First-principles data

* YAl3O6 [R3, no. 146], +2.25% uniaxial strain along [0001], other dimensions held: DFT (PBEsol) (remark: without LO-TO splitting) top zone-centre optical mode 721 cm-1
* MgPrZn [P-62m, no. 189]: PET-OMat-S (machine-learned potential) (remark: without LO-TO splitting) top zone-centre optical mode 235 cm-1
* BaYCuSe3 [Cmcm, no. 63]: r2SCAN meta-GGA (remark: without LO-TO splitting) top zone-centre optical mode 205 cm-1
* Ni2B [I4/mcm, no. 140], -1% biaxial strain in the (001) plane: PET-MAD-S 1.6 (machine-learned potential) (remark: without LO-TO splitting) top zone-centre optical mode 497 cm-1
* Cd2SnPbGe2P2As2 [P1, no. 1], -1.6% biaxial strain in the (100) plane: r2SCAN meta-GGA (remark: without LO-TO splitting) top zone-centre optical mode 320 cm-1
* CdZnTe2 [Pmc21, no. 26], +1.5% shear strain between [100] and [001]: DFT (PBEsol) (remark: without LO-TO splitting) top zone-centre optical mode 179 cm-1
* Hf2NbAl [P4/mmm, no. 123]: MACE-MPA-0 (machine-learned potential) (remark: without LO-TO splitting) top zone-centre optical mode 229 cm-1
* In2Al2NP3 [Pmm2, no. 25], +1.5% uniaxial strain along [010]: PET-OMAD-S (machine-learned potential) (remark: without LO-TO splitting) top zone-centre optical mode 619 cm-1